hydrogenated amorphous silicon carbon nitride (SiCN:H) with 21 at.% H (model composition Si46N32C26H28), one CH4 molecule by rev-vdW-DF2 on r2SCAN+rVV10 geometries (remark: not checked against measurements; the glass is a bond-switching model; for the intact gas, which may also react with the glass; in some cells counted from a lower form of the glass) -> E(host + gas) − E(host) − E(free gas) at the most stable site (median of 5 cells) -0.29 eV
slab of Si0.5Ge0.5(100) with OH and H bonded to the Si and Ge atoms of each dimer, respectively, on alternating sides of the row, etch step (*Ge)(*GeH)(*Si)Si(OH) + H2O(g) + H2O(g) → (*Ge)(*Si)Si(OH)2 + *GeH2 + H2O(g) (H2O breaking the Si-Ge dimer bond, with a second H2O as the proton's relay), at the Si that starts bonded to O at 1.66, Si at 2.36, Ge at 2.40 and Ge at 2.46 Å, whose 2.46 Å bond breaks, 1.22 nm² cell by HSE06-D3(BJ)//r2SCAN+rVV10 (remark: not checked against measurements; one random arrangement of the alloy) -> co-adsorption energy of the two reactant molecules (negative if bound) -1.20 eV, energy of reaction for infinitely separated reactants and products -0.94 eV, relative energy of the adsorbed product state (separated reactants = 0) -1.55 eV, desorption energy E_des of the volatile product 0.61 eV